## Li2MnTeO6 in C2, neutral O vacancy (site 2 of 3), 30-atom cell
r2SCAN+rVV10 results
total spin moment m_s of the cell: 9 μ_B
largest on-site spin moment: 2.625 μ_B

## rhombohedral CoPt3(11-20) in R-3m, 5.4 Å film
HSE12s results
computed band gap: 0.00 eV

## rhombohedral InGaAl5P7 in R3m, neutral Al antisite on the P site (site 5 of 7), 42-atom cell
GGA-PBEsol results
mean outward relaxation of the nearest neighbours around the defect: 0.147 Å
greatest distance moved by any host atom: 0.159 Å

## γ′-TaCo3, Cu on the Ta site, 1 in 8
GGA-PBEsol results
substitutional energy: 2.84 eV

## monoclinic hafnium disilicide (HfSi2) in P21/m
HSE06 hybrid DFT results
average DOS within approximately ±0.4 eV of the Fermi level: 0.240 states/eV per atom

## orthorhombic Pt3Si, Ga on the Si site, 1 in 8
GGA-PBEsol results
substitutional energy: 0.41 eV

## Ti2MoPd in P4/mmm, Re substituting for Mo, 1 in 8
HSE06 hybrid DFT results
substitutional energy: -0.96 eV

## Ti3WMo2B4 in Amm2, neutral N interstitial, 30-atom cell
r2SCAN-L results
average DOS within approximately ±0.4 eV of the Fermi level: 0.328 states/eV per atom

## Co2AlSi2 in P-3m1, As substituting for Co, 1 in 12
SevenNet-0 (machine-learned potential) results
substitutional energy: 2.65 eV

## tetragonal Ir4Pt5(100) in I4/mmm, 4.1 Å film
GGA-PBEsol results
work function Φ: 5.36 eV

## tetragonal MnAg3S4(100) in I-42m, 11.2 Å film
PBEsol+DMFT results
computed band gap: 0.00 eV

## TiCr2, (10-10) thin film, about 8 Å thick, with Mn for the outermost Cr
DFT-LDA results
net spin moment: 0.13 μ_B/atom

## chromia (Cr2O3), (010) thin film, about 8 Å thick, with V for the outermost Cr
MS-B86bl results
computed band gap: 0.00 eV

## trigonal InGaAl4As6 in P3m1, neutral Al antisite on the As site (site 2 of 6), 48-atom cell
r2SCAN meta-GGA results
remark: doubtful
total spin moment m_s of the cell: 0.221 μ_B
largest on-site spin moment: 0.036 μ_B

## ScFeZn4 in F-43m, neutral Zn-on-Fe antisite, 24-atom cell, from the pure elements
PET-OMat-S (machine-learned potential) results
E_form: -0.20 eV

## rhombohedral Sr2CuGa in R3m, Na on the Sr site (site 1 of 2), 1 in 14
HSE06 hybrid DFT results
substitutional energy: 0.71 eV

## Mo2S2SeTe, As substituting for S (site 2 of 2) in a sheet, 12.5% As
GW (G0W0 from r2SCAN) results
computed widest gap in the density of states around E_F: 1.264 eV

## TaNiGa in P-62m, (10-10) surface, 21.7 Å film
r2SCAN meta-GGA results
average nearest-neighbor distance ⟨d_NN⟩: 2.451 Å
vertical distance between the film's topmost and bottommost nuclei: 20.35 Å
closest atom–atom distance: 2.352 Å

## monoclinic Cu5Sb in C2/m
GGA-PBEsol results
lowest optical-branch frequency at the BZ center (negative for an imaginary mode): 97.60 cm-1

## triclinic Pt2Pd8Sn in P-1, neutral Pd vacancy (site 1 of 4), 33-atom cell
r2SCAN+SOC results
average DOS within approximately ±0.4 eV of the Fermi level: 1.033 states/eV per atom

## Ca2Mg3Au2Ga in Cm, (010) surface, 10.9 Å film
HSE06 hybrid DFT results
work function Φ: 3.30 eV

## tetragonal Fe2PtPdSi2 in P4mm
HSEsol results
average DOS within approximately ±0.4 eV of the Fermi level: 0.319 states/eV per atom
spin polarization near the Fermi level: -27.34 %
largest on-site spin moment: 2.523 μ_B

## monoclinic Sc5Co2(001) in C2/c, 12.6 Å film
HSE06 hybrid DFT results
average DOS within approximately ±0.2 eV of the Fermi level: 0.688 states/eV per atom

## Hf3FeRh2 in P4/mmm, (110) surface, 8.8 Å film
r2SCAN meta-GGA results
remark: doubtful
average DOS within approximately ±0.2 eV of the Fermi level: 0.541 states/eV per atom
largest on-site spin moment: 1.951 μ_B